DFT results

Within RPBE//rev-vdW-DF2, CH$_{3}$N(CH)CH$_{3}$_ads on tungsten (110) (remark: the same calculation in rev-vdW-DF2 missed its lab check) is found to have a ΔE$_{f}$ (vs. CH$_{4}$(g), NH$_{3}$(g), H$_{2}$(g)) of 3.14 eV.

Within r²SCAN+rVV10, polar orthorhombic (Pca21) Hf0.5Zr0.5O2 with Ni on 9.38% of the cation sites and compensating vacancies on 4.69% of the O sites (stress-free, one quasi-random Zr15Hf14Ni3O61 cell, single domain, axis 1 the long one and 3 along the polarization as counted from fluorite) is found to have a clamped-ion piezoelectric coefficient e33 of 0.52 C/m2, an internal-strain term of e33 of -1.56 C/m2 and a frozen-ion elastic constant C33 of 422 GPa.

Trimethoxy(phenyl)silane adsorbed on a-SiO$_{2}$ with a surface OH coverage of 4.1 per nm² (1.45 nm² cell) was studied in r²SCAN+rVV10 (remark: one patch of a glass that a learned potential made; the slab has a lower form), where its adsorption-induced change in cell dipole moment, positive with the positive end outward equals 0.30 e Å, its zero-point correction to the adsorption energy, ΔE$_{ZPE}$ equals 0.07 eV and its adsorption entropy from harmonic vibrational frequencies at 250 °C and 1 bar equals -231 J/(mol K).

NF3 adsorbed on Ge(100)-(2×1), with one H on each dimer atom (coverage 0.78 per nm², reacted: split into NF2 (on Ge) and F (on Ge), 1 F-N bond opened) was studied in HSE06-D3//r²SCAN+rVV10 (remark: not checked against measurements; other products may be lower), where its reactive adsorption energy from the gas (negative if exothermic) equals -1.97 eV.

Within ωB97M-V without VV10//ωB97X-D3(BJ), gaseous MoO2H (name: hydridodioxomolybdenum) (remark: not checked against measurements) is found to have an isotropic static electronic polarizability of 7.05 Å^3.

Within a mean-field microkinetic model on optB88-vdW//rev-vdW-DF2 (worse than guessing on published processes), the MoH2Cp2/purge/O$_{2}$/purge/H$_{2}$/purge recipe for thermal ALD of Mo on Mo(110) (doses: 10 Pa for 2 s then 100 Pa for 10 s then 100 Pa for 10 s, with 5 s purges) (remark: this model missed its lab check; the model has no sink for the precursor's carbon, so any that stays limits growth; saturation is unsure, as dense layers rebuild the surface; no growth of Mo, with solid MoO2 favoured; that may be false, as this functional puts deposition too far uphill) is found to have a net Mo loading per cycle at T = 100 °C of 0.00 atoms/nm².

Within r²SCAN+rVV10, polar orthorhombic (Pca21) ZrO$_{2}$ with Y on 6.25% of the cation sites and Nb on 6.25% of the cation sites (clamped to the polar phase's (001) plane at -2% biaxial strain, in its own lowest orientation, one quasi-random Zr28Y2Nb2O64 cell) is found to have an ECN of O of 3.3 and a mean interatomic distance from O to its bonded neighbors of 2.139 angstrom.

Ni migration by the interstitial mechanism in ZrB2 (space group P6/mmm) was studied in DFT-r2SCAN (remark: not checked against measurements; may not be converged with the cell's size), where its E$_{sol}$ of Ni at the highest saddle point (μ_Ni = E$_{bulk}$) equals 7.37 eV.

A free-standing 0.98 nm diameter [110] nanowire of RhAl (space group Pm-3m) (24 atoms per repeat, as Al12Rh12) was studied in PBEsol + non-self-consistent spin-orbit coupling on rescaled r²SCAN geometries, where its density of states at the Fermi level equals 0.343 states/(eV atom).

Within ωB97X-D3(BJ), gaseous LaOBr⁺ (doublet, cation of: bromooxolanthanum) is found to have a d(La–O) of 2.140 angstrom, a d(La–Br) of 2.621 angstrom and an angle Br-La-O of 108 deg.

Within PBE0-D3(BJ)//ωB97X-D3(BJ), gaseous AsO2 (name: arsenic dioxide) (remark: not checked against measurements) is found to have an IE_v of 11.34 eV, an adiabatic ionisation energy of 10.71 eV, an E(neutral) − E(anion) with both at the neutral equilibrium geometry of 3.16 eV, an adiabatic electron affinity of 3.38 eV and a VDE (anion) of 3.51 eV.

A gold interstitial in magnesium monoxide was studied in DFT-HSE06 (remark: a lower state may be missing; spin-orbit coupling matters here, and is left out; less sure for a partly filled d or f shell; a charge may not be stable; the host's gap may be too narrow; this method missed its lab check), where its acceptor level (0/−) above E$_{v}$ equals 5.24 eV and its acceptor level (0/−) below E$_{c}$ equals 1.30 eV.

the dissociation of adsorbed CH$_{3}$NCH$_{2}$ into adsorbed CH$_{2}$NCH$_{2}$ and H on the Hf/N-terminated HfN(100) surface was studied in harmonic transition-state theory on optB88-vdW//rev-vdW-DF2 (remark: the same calculation in rev-vdW-DF2 missed its lab check on barriers; the program warned about an electronic state), where its log10 of the forward rate constant in s⁻¹ at 200 °C equals 7.7, its log10 of the forward rate constant in s⁻¹ at 300 °C equals 8.5, its log10 of the forward rate constant in s⁻¹ at 400 °C equals 9.1, its log10 of the reverse rate coefficient in s⁻¹ per surface site at 300 °C, for unit coverages of the reacting species equals 10.0 and its log10 of the reactive sticking coefficient at 300 °C equals 0.0.

Within harmonic transition-state theory on optB88-vdW//rev-vdW-DF2, the reaction CH2N* → HCN* + H* on Mo/N-terminated β-Mo2N(001) (remark: the same calculation in rev-vdW-DF2 missed its lab check on barriers) is found to have a log10 of the forward rate constant in s⁻¹ at 200 °C of 9.3, a log10 of the forward rate constant in s⁻¹ at 300 °C of 10.0, a log10 of the forward rate constant in s⁻¹ at 400 °C of 10.5 and a log10 of the reverse rate coefficient in s⁻¹ per surface site at 300 °C, for unit coverages of the reacting species of 8.7.

Au on Ir's site at the 1/2⟨110⟩ 60° dislocation in Ir (space group Fm-3m) (Burgers vector 1/2⟨110⟩, line along ⟨110⟩, glide plane (111), one defect per 8.1 Å of line) was studied in r²SCAN on PBEsol geometries (remark: this method missed its lab check in other metals), where its segregation energy to the dislocation, sign chosen so that positive means attraction equals 0.81 eV.

Within r²SCAN+rVV10, Cl at the coincidence interface of Cu(111) with two sheets of graphene (one solute atom per 0.66 nm², matched at 12:13 surface cells, rotated by 16.1°, graphene strained by -1.5% and -1.5%) (remark: the same calculation in r2SCAN missed its lab check; an idealized interface, with no sites tried inside the graphene) is found to have a ΔW$_{sep}$ per solute atom (Rice-Wang), solute on the Cu fracture surface, negative for embrittlement of -1.48 eV and a change in ideal work of separation per area, solute remaining on the Cu surface of -0.36 J/m^2.

polar orthorhombic (Pca21) HfO2 with N on 3.12% of the anion sites and F on 3.12% of the anion sites (stress-free, Hf32O60N2F2 cell) was studied in DFT-HSE06 (remark: not checked against measurements), where its calculated E$_{gap}$ (counting any defect levels) equals 5.69 eV.

Within LAK on r²SCAN geometries, a Ga atom (bonded to 5 O; to 4 O without the defect; 3.63 Å from the defect) at an O vacancy holding one H (charge -1; as H on metal; the missing O was bonded to 2 In and 1 Ga; nearest metals Ga at 1.9 Å, In at 2.2 Å, In at 2.5 Å, In at 3.5 Å and In at 3.7 Å) in non-crystalline In–Ga–Zn oxide with [In]:[Ga]:[Zn] = 3:1:1 (remark: such values missed their lab check; a learned potential made the glass; it may ionize in a larger cell; metals trap two of the electrons, and in HSE06 such forms are almost never as stable as charge +1) is found to have a C_Q(⁷¹Ga) of -10.5 MHz.

The ligand transfer F* + NbCl5 → Cl* + NbFCl4, which hands Cl to a top Hf atom (originally bonded to 5 F and 3 O) on F-covered monoclinic HfO$_{2}$($\bar{1}$11), 18.3 F atoms/nm² (1.31 nm² cell) was studied in rev-vdW-DF2//r²SCAN+rVV10 (remark: r2SCAN+rVV10 missed its lab check on barriers; a higher saddle may lie on the way; the product has a lower form; the starting site has a lower form; the surface is metastable, as it has a lower form), where its overall barrier height with desorption, max(E$_{j}$ − E$_{i}$) for state j after state i equals 1.17 eV.

Within harmonic transition-state theory on rev-vdW-DF2, the reaction Ni(dmap)* → Ni(CH3N(CH3)CHCH(CH3)O)* + H* on Si-terminated NiSi2(111) (dmap: 1-dimethylamino-2-propoxide) (remark: this method missed its lab check on barriers; the barrier may be too low, as DFT didn't follow the whole path) is found to have a log10 of the forward rate constant in s⁻¹ at 200 °C of -4.6, a log10 of the forward rate constant in s⁻¹ at 300 °C of -1.4, a log10 of the forward rate constant in s⁻¹ at 400 °C of 0.9 and a log10 of the reverse rate coefficient in s⁻¹ per surface site at 300 °C, for unit coverages of the reacting species of 1.9.

Within harmonic transition-state theory on optB88-vdW//rev-vdW-DF2, the reaction MoHCp2* → MoH(Cp)* + (Cp)* on Si-terminated tetragonal MoSi2(112) (remark: the same calculation in rev-vdW-DF2 missed its lab check on barriers; the surface itself rearranges) is found to have a log10 of the reverse rate coefficient in s⁻¹ per surface site at 300 °C, for unit coverages of the reacting species of -6.8.

A surface O atom (bonded to 2 H and Al; donating an H bond to O; level with the adsorbate-free surface's top heavy atom) beside reacted CF3COOH (split into C2F3O2 (on Al) and H (on O)) on amorphous Al2O3 with 7.2 OH per nm² (coverage 0.90 per nm²) was studied in PBEsol ΔSCF on r²SCAN+rVV10 geometries (remark: its lab check passed, but had no case like this; one small patch, and a learned potential made the glass; the surface is metastable, as it has a lower form; other products may be lower), where its O 1s XPS peak position on a binding-energy scale zeroed at the adsorbate-free surface's vacuum level and calibrated with one measured line equals 539.89 eV and its O 1s binding energy shift relative to the substrate peak equals 3.84 eV.

Within HISS, O vacancy with 2 added F atoms near the amorphous HfO$_{2}$/amorphous In$_{2}$O$_{3}$ interface (0.6 Å into the amorphous In2O3 from interface 1) (remark: one site in one model; shallow levels aren't counted) is found to have a q(E$_{F}$ = E$_{VBM}$), a-In$_{2}$O$_{3}$ of 2 e and a q(E$_{F}$ = E$_{CBM}$), a-In$_{2}$O$_{3}$ of 0.00 e.

thermal ALD of CuAl2 on Al-terminated θ-CuAl2(001) from [CuI]3, then Al(CH3)3 (doses: 10 Pa for 2 s then 100 Pa for 10 s, with 5 s purges) was studied in a mean-field microkinetic model on r²SCAN+rVV10//rev-vdW-DF2 (worse than guessing on published processes) (remark: this model missed its lab check; growth from the precursor alone may be false; saturation is unsure, as dense layers rebuild the surface; unlimited, CVD-like growth from an endless supply of gas, with solid C favoured; the co-reactant alone keeps depositing its own metal; not yet steady), where its net Al loading per cycle at T = 300 °C equals 0.70 atoms/nm² and its net Cu loading per cycle at T = 300 °C equals 0.41 atoms/nm².